Relaxed structures from a DFT study of interstitial O near the interface of Al2O3 on GaN(0001)

They can include metastable forms and reference structures, such as a clean host or a free molecule. Learned potentials proposed many of the starting structures, and made any amorphous part.

A periodic cell (Al52Ga75H4N75O80, charge +1, net moment 1 μB), relaxed in r2SCAN:
286
Lattice="11.4785 0 0 -0.4415 11.47 0 -0.3313 -0.3754 23.6772" pbc="T T T"
N 7.865 5.48 0.029
N 0.79 10.082 0.024
N 8.74 2.447 0.098
N 2.525 3.996 0.07
N 10.954 4.774 0.109
N 4.75 6.251 0.147
N 6.535 0.162 0.232
N 0.336 1.68 0.183
N 1.683 7.049 0.23
N 6.966 8.544 0.158
N 3.904 9.359 0.185
N 10.051 7.82 0.277
N 9.156 10.884 0.267
Ga 5.152 1.479 0.656
Ga 2.158 2.188 0.689
Ga 7.354 3.72 0.659
Ga 4.311 4.455 0.732
Ga 6.555 6.722 0.734
Ga 2.537 10.626 0.72
Ga 8.302 0.725 0.829
Ga 10.473 2.999 0.755
Ga 1.223 5.23 0.783
Ga 9.58 5.99 0.781
Ga 3.48 7.556 0.783
Ga 0.349 8.348 0.809
Ga 8.704 9.08 0.85
Ga 5.665 9.819 0.81
Ga 10.966 11.331 0.782
N 5.176 1.432 2.652
N 2.109 2.192 2.666
N 10.496 2.957 2.713
N 7.395 3.704 2.669
N 4.306 4.477 2.705
N 1.226 5.249 2.73
N 9.615 5.998 2.736
N 6.531 6.746 2.71
N 3.433 7.541 2.726
N 0.361 8.318 2.75
N 2.524 10.622 2.688
N 10.943 11.365 2.731
N 8.285 0.677 2.761
N 8.743 9.078 2.788
N 5.647 9.831 2.781
Ga 6.984 8.521 3.244
Ga 6.504 0.196 3.332
Ga 3.426 0.929 3.337
Ga 0.351 1.687 3.348
Ga 5.636 3.202 3.326
Ga 2.546 3.964 3.347
Ga 7.853 5.464 3.336
Ga 4.755 6.258 3.333
Ga 3.824 9.338 3.313
Ga 8.726 2.464 3.366
Ga 10.944 4.73 3.371
Ga 1.672 7.025 3.375
Ga 10.075 7.777 3.361
Ga 0.783 10.102 3.386
Ga 9.172 10.879 3.381
O 7.05 8.49 5.212
N 6.501 0.15 5.288
N 3.419 0.928 5.304
N 0.342 1.678 5.309
N 8.729 2.427 5.331
N 5.64 3.204 5.294
N 2.543 3.975 5.31
N 10.945 4.724 5.328
N 7.865 5.484 5.293
N 4.769 6.299 5.296
N 1.67 7.024 5.327
N 10.075 7.773 5.315
N 3.812 9.341 5.269
N 0.758 10.093 5.331
N 9.151 10.86 5.339
Ga 5.598 9.809 5.706
Ga 4.312 4.489 5.922
Ga 6.533 6.692 5.949
Ga 11.375 -0.088 5.988
Ga 8.25 0.647 5.994
Ga 5.175 1.428 5.972
Ga 2.097 2.197 5.975
Ga 10.5 2.942 5.973
Ga 7.406 3.7 5.953
Ga 1.224 5.245 5.979
Ga 9.625 5.992 5.963
Ga 3.426 7.563 5.951
Ga 0.363 8.302 5.981
Ga 8.853 9.082 5.982
Ga 2.508 10.636 5.973
N 6.053 9.496 7.475
N 11.341 -0.079 7.938
N 5.14 1.519 7.921
N 2.079 2.219 7.935
N 10.508 2.945 7.931
N 7.412 3.708 7.903
N 4.307 4.561 7.863
N 1.218 5.261 7.948
N 9.627 5.995 7.91
N 6.595 6.738 7.867
N 3.429 7.609 7.895
N 0.386 8.3 7.932
N 8.912 9.048 7.903
N 2.388 10.687 7.914
N 8.241 0.653 7.953
N 5.269 10.222 8.288
Ga 5.611 3.29 8.523
Ga 2.572 3.993 8.541
Ga 4.782 6.348 8.488
Ga 7.209 8.458 8.518
Ga 3.394 0.951 8.598
Ga 0.333 1.669 8.624
Ga 8.745 2.441 8.557
Ga 10.92 4.727 8.582
Ga 7.881 5.466 8.568
Ga 1.691 7.039 8.585
Ga 10.148 7.734 8.603
Ga 3.605 9.398 8.618
Ga 0.697 10.098 8.621
Ga 9.16 10.873 8.598
Ga 6.492 0.417 8.763
N 4.781 6.355 10.398
N 6.995 8.671 10.405
N 8.738 2.462 10.489
N 5.613 3.273 10.452
N 2.6 3.992 10.497
N 7.818 5.527 10.521
N 10.072 7.743 10.545
N 3.775 9.378 10.534
N 9.19 10.887 10.535
N 3.383 0.936 10.559
N 0.325 1.635 10.611
N 10.88 4.743 10.553
N 1.692 7.03 10.563
N 0.765 10.026 10.581
N 6.474 0.346 10.694
Ga 1.221 5.222 11.018
Ga 5.6 9.939 11
Ga 7.383 3.718 11.064
Ga 4.371 4.595 11.069
Ga 6.513 6.87 11.069
Ga 3.475 7.582 11.133
Ga 8.774 9.107 11.105
Ga 2.093 2.231 11.182
Ga 10.474 2.935 11.153
Ga 2.49 10.631 11.247
Ga 8.306 0.698 11.258
Ga 5.076 1.587 11.274
Ga 9.539 6.012 11.288
Ga 0.336 8.24 11.271
Ga -0.535 11.281 11.314
H 8.532 0.67 12.771
O 1.117 5.041 12.846
O 6.616 7.383 12.819
O 5.337 9.934 12.844
O 7.302 3.334 12.882
O 4.832 4.843 12.88
O 3.879 7.463 12.918
O 9.089 8.967 12.923
O 4.607 2.111 13.029
O 1.807 2.452 13.007
O 10.401 3.018 13.082
O 9.048 6.125 13.136
O -0.234 10.726 13.096
O 2.573 10.846 13.118
O 0.234 7.868 13.171
Al 8.164 7.672 13.674
Al 5.61 3.407 13.768
Al 0.531 3.587 13.798
Al 5.313 8.33 13.8
Al 8.741 2.897 13.884
Al 4.196 10.809 13.933
Al 4.017 6.017 13.971
Al 0.838 6.388 13.951
Al 10.586 9.226 14.079
Al 1.144 11.185 14.324
Al 2.958 2.43 14.395
O 8.642 1.347 14.781
O -0.286 5.239 14.837
O 2.412 6.221 14.79
O 6.977 8.609 14.848
O 5.524 0.473 14.949
Al 9.345 5.731 14.923
O 4.106 3.781 14.975
O 4.279 9.38 14.979
O 5.103 6.836 15.066
O 9.653 7.629 15.101
O 0.409 0.813 15.16
O 3.036 0.8 15.216
O 6.61 2.996 15.242
O 8.963 4.015 15.179
O 0.72 9.659 15.238
O 9.444 10.259 15.216
O 1.422 3.156 15.321
Al 10.146 0.517 15.385
Al 7.002 1.176 15.575
O 7.538 5.945 15.648
Al 7.963 9.638 15.936
Al 6.51 7.316 16.133
Al 7.454 4.229 16.292
Al 4.477 0.853 16.465
Al 2.402 6.517 16.532
O 7.234 11.084 16.541
Al 0.67 2.009 16.6
Al -0.15 5.088 16.639
Al 4.335 4.017 16.723
Al 4.077 9.158 16.671
O 10.352 1.468 16.843
O 0.723 6.542 16.915
O 2.585 8.237 16.857
Al 0.974 9.118 16.892
O 9.726 5.827 16.959
Al 9.627 7.615 17.022
O 7.974 8.275 17.084
O 6.128 1.427 17.181
O 3.825 2.406 17.241
O 5.919 4.558 17.374
O 3.217 5.248 17.441
O 5.33 8.051 17.355
O 10.762 8.921 17.431
O 3.968 10.765 17.439
O 0.043 3.578 17.492
O 8.498 3.822 17.77
Al 9.541 2.453 18.018
Al 7.13 0.361 18.058
O 1.535 1.413 18.11
O 1.557 9.87 18.477
O 8.482 1.178 18.739
Al 9.059 5.362 18.692
Al 3.281 2.321 18.921
O 9.7 7.227 19.001
Al 5.071 7.679 19.067
Al 10.269 9.315 19.113
Al 1.53 -0.007 19.2
Al 5.888 4.641 19.2
O 5.898 10.794 19.241
Al 4.084 10.662 19.345
O -0.632 11.035 19.298
Al 0.311 3.47 19.366
O 2.137 3.679 19.356
O 10.706 4.96 19.443
Al 2.921 5.326 19.378
O 3.747 8.82 19.422
O 8.68 10.127 19.368
O 10.551 2.208 19.487
O 4.645 6.017 19.451
O 1.672 6.651 19.462
O 3.397 0.615 19.594
Al 1.942 8.454 19.645
Al 9.856 0.508 19.667
O 4.802 3.269 19.656
O 7.535 5.21 19.704
Al -0.193 6.67 19.807
O 6.5 8.095 19.939
Al 7.105 9.692 19.863
O 0.113 8.513 20.076
O 1.577 -0.274 21.131
O 6.727 2.075 21.337
O 0.532 3.608 21.303
O 3.032 5.138 21.304
O 3.979 10.628 21.321
O 9.323 0.632 21.403
Al 5.232 2.93 21.528
O 5.806 4.76 21.524
O 10.787 6.313 21.549
O 2.039 8.654 21.468
O 3.411 2.285 21.56
O 8.959 3.85 21.571
Al 7.602 5.123 21.632
O 7.23 9.76 21.638
Al 3.165 0.462 21.66
O 8.017 6.915 21.729
O 4.831 7.645 21.748
O 10.021 9.258 21.734
Al 0.473 9.593 21.748
Al 2.232 3.634 21.849
Al 8.344 2.129 21.884
Al 10.607 4.51 21.896
Al 6.631 8.067 21.878
Al 4.477 5.892 21.952
Al 3.665 9.008 21.998
Al 9.631 7.519 22.124
Al 8.762 10.477 22.12
H -0.015 1.285 22.838
H 6.236 -0.248 22.887
H 1.343 6.695 22.887
N 3.089 0.506 23.642
N 5.262 2.855 23.645

A periodic cell (Al52Ga75H4N75O80, charge +1, net moment 1 μB), relaxed in r2SCAN:
286
Lattice="11.4785 0 0 -0.4415 11.47 0 -0.3313 -0.3754 23.6772" pbc="T T T"
N 7.859 5.501 0.046
N 8.738 2.467 0.105
N 2.523 4.024 0.071
N 10.953 4.798 0.118
N 6.972 8.55 0.146
N 6.537 0.194 0.206
N 0.329 1.7 0.175
N 4.751 6.269 0.163
N 1.682 7.075 0.236
N 3.9 9.385 0.181
N 10.045 7.838 0.29
N 9.141 10.893 0.276
Ga 2.501 10.669 0.648
Ga 5.147 1.493 0.654
Ga 2.149 2.215 0.681
Ga 7.349 3.741 0.665
Ga 4.308 4.474 0.745
Ga 8.295 0.746 0.838
Ga 10.471 3.022 0.757
Ga 1.222 5.259 0.794
Ga 9.576 6.009 0.795
Ga 6.553 6.748 0.761
Ga 3.479 7.574 0.786
Ga 0.344 8.369 0.815
Ga 5.69 9.847 0.762
Ga 10.953 11.352 0.774
Ga 8.693 9.09 0.873
N 2.45 10.704 2.581
N 5.172 1.437 2.656
N 2.094 2.235 2.656
N 10.496 2.991 2.713
N 7.389 3.732 2.673
N 4.306 4.501 2.714
N 1.233 5.297 2.743
N 3.452 7.598 2.734
N 5.685 9.864 2.717
N 10.924 11.396 2.721
N 8.275 0.703 2.77
N 9.613 6.022 2.751
N 6.53 6.786 2.75
N 0.361 8.343 2.759
N 8.727 9.092 2.817
Ga 3.833 9.471 3.099
Ga 3.403 0.96 3.318
Ga 0.343 1.714 3.343
Ga 5.633 3.212 3.323
Ga 6.959 8.563 3.313
Ga 6.499 0.19 3.353
Ga 8.726 2.494 3.358
Ga 2.542 3.997 3.352
Ga 10.951 4.762 3.378
Ga 7.85 5.49 3.352
Ga 4.751 6.286 3.362
Ga 1.698 7.078 3.393
Ga 10.076 7.8 3.378
Ga 0.767 10.136 3.373
Ga 9.165 10.901 3.383
N 3.574 9.79 4.935
N 6.54 0.141 5.312
N 3.373 1.007 5.287
N 0.325 1.704 5.309
N 8.745 2.468 5.319
N 5.659 3.157 5.289
N 2.533 4.003 5.317
N 10.95 4.75 5.336
N 7.871 5.497 5.31
N 4.802 6.175 5.318
N 10.108 7.778 5.334
O 7.139 8.517 5.339
N 0.656 10.128 5.323
N 9.142 10.877 5.339
N 1.703 7.049 5.353
N 4.358 8.893 5.561
Ga 5.163 1.391 5.945
Ga 4.328 4.405 5.934
Ga 11.332 -0.049 5.998
Ga 8.29 0.702 5.973
Ga 2.068 2.244 5.978
Ga 10.504 2.973 5.982
Ga 7.406 3.709 5.955
Ga 1.219 5.263 5.998
Ga 9.628 6.008 5.977
Ga 6.533 6.686 5.974
Ga 0.385 8.323 5.996
Ga 8.906 9.092 6.006
Ga 5.866 9.872 6.04
Ga 2.343 10.759 5.968
Ga 3.454 7.336 6.094
N 8.302 0.662 7.92
N 5.181 1.413 7.891
N 2.095 2.186 7.938
N 10.521 2.941 7.942
N 7.417 3.723 7.904
N 4.323 4.473 7.878
N 9.616 6.007 7.923
N 6.551 6.802 7.89
N 0.362 8.295 7.947
N 8.787 9.073 7.926
N 5.7 9.864 7.942
N 2.536 10.602 7.888
N -0.074 -0.104 7.951
N 1.218 5.241 7.968
N 3.422 7.491 8.001
Ga 5.641 3.198 8.514
Ga 4.792 6.244 8.541
Ga 3.88 9.327 8.498
Ga 6.531 0.202 8.588
Ga 3.425 0.911 8.583
Ga 0.35 1.66 8.642
Ga 8.747 2.442 8.556
Ga 2.575 3.96 8.56
Ga 10.91 4.729 8.596
Ga 7.859 5.504 8.573
Ga 1.662 7.024 8.632
Ga 10.088 7.765 8.609
Ga 7.016 8.581 8.561
Ga 0.792 10.066 8.624
Ga 9.201 10.875 8.6
N 5.639 3.231 10.435
N 4.805 6.292 10.444
N 3.866 9.361 10.449
N 6.498 0.236 10.52
N 3.405 0.907 10.532
N 8.748 2.435 10.488
N 2.608 3.959 10.516
N 7.826 5.514 10.527
N 7.006 8.64 10.471
N 9.223 10.87 10.535
N 0.35 1.622 10.631
N 10.883 4.728 10.565
N 1.699 7.012 10.597
N 10.081 7.739 10.552
N 0.809 10.005 10.58
Ga 1.231 5.196 11.028
Ga 7.399 3.699 11.06
Ga 4.385 4.529 11.092
Ga 6.528 6.842 11.108
Ga 3.504 7.575 11.085
Ga 8.788 9.095 11.116
Ga 5.638 9.905 11.064
Ga 8.29 0.654 11.199
Ga 5.149 1.503 11.18
Ga 2.129 2.193 11.213
Ga 10.481 2.913 11.159
Ga 2.551 10.592 11.205
Ga 9.546 6.004 11.293
Ga 0.347 8.227 11.282
Ga -0.501 11.259 11.309
H 8.329 0.59 12.729
O 4.783 1.933 12.945
O 7.319 3.353 12.878
O 4.784 4.772 12.925
O 1.106 5.016 12.852
O 6.597 7.377 12.857
O 3.896 7.508 12.886
O 9.085 8.957 12.936
O 5.335 9.994 12.874
O 1.834 2.439 13.046
O 10.396 2.995 13.089
O 9.043 6.124 13.139
O -0.242 10.702 13.097
O 2.561 10.827 13.083
O 0.229 7.847 13.177
Al 8.154 7.669 13.687
Al 5.605 3.299 13.754
Al 0.511 3.579 13.803
Al 5.303 8.386 13.816
Al 8.727 2.897 13.897
Al 4.039 6.069 13.919
Al 4.167 10.899 13.94
Al 0.844 6.371 13.951
Al 10.577 9.2 14.088
Al 1.138 11.136 14.311
Al 2.848 2.391 14.524
O 8.656 1.325 14.755
O -0.285 5.226 14.836
O 2.439 6.197 14.759
Al 9.348 5.729 14.921
O 6.968 8.628 14.861
O 5.54 0.473 15.01
O 4.123 3.586 14.994
O 4.253 9.425 14.972
O 5.085 6.861 15.068
O 9.649 7.621 15.105
O 3.052 0.732 15.21
O 0.423 0.78 15.182
O 6.658 2.976 15.227
O 8.979 4.014 15.191
O 0.713 9.62 15.233
O 9.445 10.245 15.227
Al 10.149 0.502 15.378
O 1.368 3.139 15.361
Al 7.028 1.172 15.596
O 7.536 5.947 15.65
Al 7.96 9.646 15.953
Al 6.505 7.321 16.132
Al 7.461 4.225 16.288
Al 4.502 0.844 16.499
Al 2.432 6.502 16.504
Al 0.627 1.982 16.639
Al -0.148 5.079 16.64
O 7.254 11.1 16.568
Al 4.338 3.964 16.721
Al 4.075 9.168 16.662
O 10.326 1.457 16.842
O 0.749 6.526 16.878
O 2.597 8.223 16.851
Al 0.976 9.088 16.89
O 9.736 5.829 16.968
Al 9.62 7.613 17.022
O 7.97 8.273 17.089
O 6.144 1.448 17.208
O 3.807 2.37 17.277
O 5.917 4.534 17.356
O 3.224 5.217 17.413
O 5.331 8.064 17.351
O 10.765 8.905 17.437
O 0.005 3.57 17.512
O 3.976 10.76 17.461
O 8.498 3.828 17.776
Al 9.549 2.464 18.03
Al 7.139 0.377 18.085
O 1.507 1.402 18.123
O 1.555 9.859 18.471
Al 9.057 5.366 18.699
O 8.485 1.198 18.765
Al 3.292 2.328 18.965
O 9.694 7.231 19.01
Al 5.069 7.683 19.061
Al 10.255 9.306 19.115
Al 1.521 -0.019 19.199
Al 5.889 4.645 19.18
O 5.899 10.802 19.254
O -0.641 11.023 19.304
Al 0.307 3.474 19.385
O 2.132 3.687 19.355
Al 2.922 5.33 19.368
O 4.645 6.017 19.421
O 3.746 8.818 19.433
O 8.668 10.131 19.354
Al 4.087 10.66 19.356
O 10.558 2.204 19.503
O 10.7 4.965 19.46
O 1.665 6.651 19.45
O 3.394 0.614 19.602
Al 1.941 8.453 19.645
Al 9.856 0.507 19.678
O 4.809 3.281 19.659
O 7.527 5.214 19.703
Al -0.199 6.674 19.819
O 6.497 8.093 19.936
Al 7.102 9.691 19.862
O 0.109 8.515 20.08
O 1.574 -0.274 21.123
O 6.723 2.089 21.346
O 0.53 3.625 21.312
O 3.035 5.156 21.3
O 3.975 10.633 21.321
O 9.315 0.634 21.413
O 3.404 2.309 21.536
Al 5.233 2.95 21.538
O 5.801 4.776 21.537
O 2.034 8.656 21.467
Al 3.162 0.478 21.641
O 8.956 3.863 21.581
Al 7.596 5.132 21.638
O 10.787 6.328 21.562
O 7.221 9.762 21.635
O 8.018 6.916 21.726
O 4.829 7.649 21.748
O 9.999 9.262 21.722
Al 0.456 9.594 21.73
Al 8.342 2.138 21.89
Al 2.231 3.658 21.854
Al 10.604 4.527 21.906
Al 6.631 8.065 21.873
Al 4.475 5.902 21.972
Al 3.661 9.012 21.992
Al 9.623 7.529 22.136
Al 8.747 10.48 22.13
H -0.026 1.308 22.831
H 6.244 -0.191 22.861
H 1.341 6.722 22.892
N 3.084 0.546 23.609
N 5.255 2.873 23.651
N 0.43 9.719 23.67

A periodic cell (Al52Ga75H4N75O80, charge +2), relaxed in r2SCAN:
286
Lattice="11.4785 0 0 -0.4415 11.47 0 -0.3313 -0.3754 23.6772" pbc="T T T"
N 7.862 5.502 0.046
N 0.767 10.094 0.001
N 8.743 2.472 0.102
N 2.526 4.026 0.07
N 10.956 4.8 0.112
N 6.982 8.549 0.146
N 6.545 0.201 0.201
N 0.333 1.702 0.173
N 4.754 6.271 0.166
N 1.687 7.075 0.238
N 3.908 9.388 0.194
N 10.05 7.837 0.288
N 9.147 10.896 0.271
Ga 5.151 1.498 0.646
Ga 2.502 10.67 0.64
Ga 2.151 2.219 0.674
Ga 10.476 3.026 0.748
Ga 7.353 3.741 0.657
Ga 4.31 4.475 0.739
Ga 5.711 9.854 0.739
Ga 8.306 0.752 0.826
Ga 1.224 5.257 0.786
Ga 9.579 6.007 0.787
Ga 6.558 6.745 0.75
Ga 3.482 7.571 0.775
Ga 0.346 8.367 0.809
Ga 10.955 11.356 0.764
Ga 8.706 9.092 0.86
N 2.461 10.691 2.602
N 5.175 1.44 2.657
N 2.1 2.232 2.658
N 10.503 2.993 2.708
N 7.391 3.732 2.671
N 4.307 4.511 2.717
N 1.238 5.299 2.741
N 9.614 6.02 2.747
N 6.531 6.786 2.746
N 3.454 7.616 2.744
N 5.707 9.874 2.715
N 10.931 11.398 2.716
N 8.287 0.709 2.762
N 0.363 8.339 2.757
N 8.741 9.095 2.809
Ga 3.869 9.482 3.012
Ga 6.516 0.209 3.337
Ga 3.409 0.964 3.309
Ga 0.345 1.715 3.337
Ga 8.733 2.5 3.349
Ga 5.637 3.219 3.316
Ga 2.544 3.997 3.345
Ga 7.853 5.488 3.344
Ga 4.754 6.292 3.348
Ga 6.981 8.557 3.281
Ga 10.953 4.762 3.372
Ga 1.695 7.076 3.388
Ga 10.079 7.794 3.37
Ga 0.756 10.129 3.365
Ga 9.171 10.903 3.372
N 3.594 9.787 4.954
N 6.543 0.153 5.298
N 3.385 0.963 5.284
N 0.33 1.698 5.306
N 8.747 2.472 5.313
N 5.65 3.173 5.286
N 2.537 3.995 5.314
N 10.948 4.747 5.332
N 7.863 5.497 5.305
N 4.785 6.241 5.317
N 10.099 7.77 5.329
O 7.13 8.518 5.324
N 0.637 10.113 5.318
N 9.135 10.874 5.331
N 1.696 7.049 5.354
N 4.306 8.97 5.599
Ga 5.168 1.401 5.947
Ga 4.323 4.425 5.933
Ga 11.316 -0.048 5.999
Ga 8.299 0.714 5.969
Ga 2.069 2.236 5.98
Ga 10.506 2.971 5.983
Ga 7.407 3.709 5.955
Ga 1.21 5.25 6.001
Ga 9.623 6 5.978
Ga 6.538 6.681 5.982
Ga 0.364 8.308 6.005
Ga 8.915 9.09 6.006
Ga 5.948 9.886 6.018
Ga 2.272 10.769 5.995
Ga 3.412 7.318 6.141
N -0.082 -0.109 7.948
N 8.294 0.654 7.912
N 5.173 1.412 7.885
N 2.093 2.181 7.933
N 10.517 2.935 7.939
N 7.413 3.718 7.9
N 4.319 4.479 7.871
N 9.61 6.002 7.921
N 6.546 6.796 7.891
N 8.775 9.07 7.92
N 5.675 9.845 7.9
N 2.522 10.595 7.889
N 1.213 5.238 7.966
N 3.413 7.491 8.02
N 0.352 8.289 7.95
Ga 5.638 3.2 8.514
Ga 3.861 9.326 8.521
Ga 6.52 0.2 8.577
Ga 3.419 0.911 8.59
Ga 0.345 1.656 8.647
Ga 8.742 2.437 8.559
Ga 2.571 3.957 8.563
Ga 10.904 4.723 8.602
Ga 7.857 5.496 8.58
Ga 4.792 6.239 8.556
Ga 1.645 7.017 8.649
Ga 10.076 7.757 8.616
Ga 7.008 8.571 8.561
Ga 0.773 10.059 8.639
Ga 9.194 10.871 8.605
N 5.635 3.228 10.43
N 6.49 0.226 10.501
N 3.399 0.902 10.53
N 8.743 2.428 10.487
N 2.604 3.955 10.514
N 7.821 5.511 10.528
N 4.799 6.289 10.45
N 6.995 8.64 10.465
N 3.859 9.359 10.454
N 9.218 10.867 10.534
N 0.346 1.618 10.63
N 10.878 4.724 10.565
N 1.692 7.008 10.602
N 10.072 7.735 10.553
N 0.801 10 10.585
Ga 1.226 5.189 11.036
Ga 7.395 3.695 11.063
Ga 4.381 4.523 11.1
Ga 6.523 6.838 11.115
Ga 3.497 7.571 11.096
Ga 8.78 9.093 11.122
Ga 5.632 9.903 11.073
Ga 8.28 0.649 11.198
Ga 5.147 1.497 11.175
Ga 2.125 2.189 11.218
Ga 10.476 2.909 11.166
Ga 2.542 10.59 11.214
Ga 9.541 6 11.301
Ga 0.338 8.223 11.293
Ga -0.508 11.257 11.319
H 8.293 0.573 12.727
O 4.789 1.923 12.938
O 7.319 3.349 12.876
O 4.787 4.769 12.926
O 1.106 5.014 12.855
O 6.597 7.388 12.855
O 3.898 7.51 12.888
O 9.083 8.957 12.937
O 5.327 10.002 12.875
O 1.833 2.437 13.046
O 10.394 2.994 13.089
O 9.039 6.123 13.141
O -0.246 10.701 13.102
O 2.555 10.822 13.082
O 0.226 7.842 13.178
Al 8.153 7.67 13.695
Al 5.606 3.29 13.757
Al 0.508 3.58 13.808
Al 5.301 8.396 13.823
Al 8.724 2.898 13.904
Al 4.045 6.07 13.921
Al 4.158 10.914 13.947
Al 0.848 6.37 13.958
Al 10.575 9.197 14.098
Al 1.137 11.127 14.318
Al 2.844 2.385 14.528
O 8.663 1.321 14.75
O -0.282 5.224 14.838
O 2.446 6.192 14.758
Al 9.351 5.73 14.924
O 6.967 8.633 14.864
O 5.549 0.477 15.012
O 4.126 3.574 14.991
O 4.251 9.433 14.973
O 5.088 6.866 15.069
O 9.648 7.622 15.105
O 3.064 0.72 15.199
O 0.43 0.772 15.197
O 6.668 2.975 15.223
O 8.982 4.017 15.194
O 0.712 9.607 15.233
O 9.446 10.245 15.232
Al 10.154 0.502 15.383
O 1.37 3.134 15.362
Al 7.036 1.172 15.599
O 7.539 5.952 15.65
Al 7.959 9.65 15.957
Al 6.507 7.324 16.135
Al 7.462 4.228 16.287
Al 4.512 0.845 16.5
Al 2.441 6.506 16.502
Al 0.628 1.988 16.646
Al -0.141 5.091 16.643
O 7.259 11.104 16.574
Al 4.336 3.962 16.718
Al 4.08 9.173 16.662
O 10.327 1.472 16.842
O 0.752 6.548 16.861
O 2.609 8.223 16.855
Al 0.977 9.069 16.889
O 9.742 5.832 16.973
Al 9.618 7.616 17.025
O 7.97 8.276 17.093
O 6.148 1.455 17.21
O 3.805 2.367 17.271
O 5.914 4.536 17.349
O 3.221 5.214 17.414
O 5.334 8.069 17.353
O 10.763 8.905 17.439
O 0.024 3.584 17.517
O 3.982 10.764 17.466
O 8.497 3.833 17.778
Al 9.54 2.465 18.035
Al 7.138 0.381 18.089
O 1.515 1.41 18.133
O 1.557 9.854 18.471
Al 9.058 5.368 18.702
O 8.485 1.197 18.771
Al 3.28 2.322 18.955
O 9.695 7.23 19.018
Al 5.07 7.684 19.06
Al 10.26 9.309 19.115
Al 1.525 -0.023 19.198
Al 5.887 4.644 19.17
O 5.902 10.803 19.259
O -0.636 11.026 19.303
Al 0.309 3.474 19.385
O 2.135 3.686 19.369
Al 2.923 5.33 19.367
O 4.645 6.018 19.425
O 1.664 6.651 19.447
O 3.75 8.819 19.447
O 8.676 10.132 19.368
Al 4.091 10.661 19.358
O 10.557 2.207 19.5
O 10.697 4.963 19.475
O 3.396 0.612 19.609
Al 1.944 8.452 19.646
Al 9.861 0.509 19.678
O 4.808 3.281 19.656
O 7.522 5.215 19.702
Al -0.198 6.676 19.822
O 6.498 8.093 19.939
Al 7.104 9.691 19.861
O 0.112 8.518 20.085
O 1.577 -0.276 21.128
O 0.531 3.617 21.316
O 3.034 5.161 21.304
O 3.98 10.636 21.331
O 9.322 0.638 21.414
O 6.723 2.085 21.352
O 3.41 2.307 21.547
Al 5.233 2.95 21.524
O 5.801 4.773 21.545
O 2.036 8.651 21.476
Al 3.165 0.478 21.636
O 8.955 3.865 21.579
Al 7.596 5.13 21.628
O 10.797 6.331 21.568
O 7.224 9.761 21.638
O 8.023 6.914 21.727
O 10.007 9.262 21.732
Al 0.459 9.592 21.727
Al 2.233 3.657 21.845
O 4.834 7.65 21.76
Al 8.345 2.14 21.883
Al 10.606 4.528 21.892
Al 6.636 8.063 21.866
Al 4.477 5.902 21.967
Al 3.665 9.013 21.988
Al 9.628 7.529 22.13
Al 8.752 10.481 22.121
H -0.02 1.312 22.828
H 6.249 -0.177 22.856
H 1.346 6.722 22.894
N 3.087 0.545 23.618
N 5.258 2.875 23.657
